## Sc(CH3)Br2···In(CH3)2Br product complex formed by gas-phase ligand exchange between ScBr3 and In(CH3)3, singlet state
PW6B95-D3(BJ)//ωB97X-D3(BJ) results
remark: not checked against measurements
enthalpy minus the summed enthalpies of the isolated reactants, all at 298 K: -132.5 kJ/mol

## product complex of the gas-phase ligand exchange Nb((CH3)3CN)(N(CH3)2)3 + AlH(CH3)2 → NbH((CH3)3CN)(N(CH3)2)2 + Al(N(CH3)2)(CH3)2, singlet state
PW6B95-D3(BJ)//ωB97X-D3(BJ) results
remark: not checked against measurements
enthalpy minus the summed enthalpies of the isolated reactants, all at 298 K: -187.5 kJ/mol

## pre-reaction complex of the gas-phase protolysis Ta(NH2)2Br3 + NH3 → Ta(NH2)3Br2 + HBr, singlet state
ωB97M-V//ωB97X-D3(BJ) results
remark: not checked against measurements
enthalpy minus the summed enthalpies of the isolated reactants, all at 298 K: -106.0 kJ/mol

## the reactant complex of the gas-phase abstraction Ir(Me-amd)(CO)2 + OH → Ir(CH3NC(CH3)NCH2)(CO)2 + H2O, doublet; Me-amd: N,N'-dimethylacetamidinate
PBE0-D3(BJ)//ωB97X-D3(BJ) results
remark: not checked against measurements
enthalpy minus the summed enthalpies of the isolated reactants, all at 298 K: -116.2 kJ/mol

## reactant-side complex (gas-phase ligand exchange, TaH2Br3 + AlH3 → TaH3Br2 + AlH2Br), singlet state
ωB97M-V//ωB97X-D3(BJ) results
remark: not checked against measurements
enthalpy minus the summed enthalpies of the isolated reactants, all at 298 K: -133.6 kJ/mol

## reactant complex of the gas-phase ligand exchange Cu(dmap)2 + SiH2Cl2 → CuH(dmap) + SiHCl2OCH(CH2N(CH3)2)(CH3), doublet; dmap: 1-dimethylamino-2-propoxide
ωB97M-V//ωB97X-D3(BJ) results
remark: not checked against measurements
enthalpy minus the summed enthalpies of the isolated reactants, all at 298 K: -68.8 kJ/mol

## the reactant complex of the gas-phase oxidative addition RhCl(PF3) + CH3OH → RhH(CH3O)Cl(PF3), triplet
ωB97M-V//ωB97X-D3(BJ) results
remark: not checked against measurements
enthalpy minus the summed enthalpies of the isolated reactants, all at 298 K: -68.8 kJ/mol

## complex between the products Hf(CH3O)3(PH2) and CH3OH of the gas-phase Hf(CH3O)4 + PH3 protolysis, singlet state
PW6B95-D3(BJ)//ωB97X-D3(BJ) results
remark: not checked against measurements
enthalpy minus the summed enthalpies of the isolated reactants, all at 298 K: 58.9 kJ/mol

## reactant-side complex (gas-phase ligand exchange, Mo(CH3)2F4 + Al(CH3)3 → Mo(CH3)3F3 + Al(CH3)2F), singlet state
r2SCAN-D4//ωB97X-D3(BJ) results
remark: not checked against measurements
enthalpy minus the summed enthalpies of the isolated reactants, all at 298 K: -58.1 kJ/mol

## intermediate of the gas-phase oxidative addition Ru(acac)2(CO) + N2H4 → Ru(acac)2(NH2)2(CO), singlet, with both the old and the new bonds; acac: acetylacetonate
PW6B95-D3(BJ)//ωB97X-D3(BJ) results
remark: not checked against measurements
enthalpy minus the summed enthalpies of the isolated reactants, all at 298 K: -29.5 kJ/mol

## the product complex of the gas-phase ligand exchange Nb(CH3O)5 + AlCl3 → Nb(CH3O)4Cl + Al(CH3O)Cl2, singlet
r2SCAN-D4//ωB97X-D3(BJ) results
remark: not checked against measurements
enthalpy minus the summed enthalpies of the isolated reactants, all at 298 K: -242.9 kJ/mol

## pre-reaction complex of the gas-phase protolysis SiF4 + (CH3)3CNH2 → SiF3NHC(CH3)3 + HF, singlet state
r2SCAN-D4//ωB97X-D3(BJ) results
remark: not checked against measurements
enthalpy minus the summed enthalpies of the isolated reactants, all at 298 K: -44.1 kJ/mol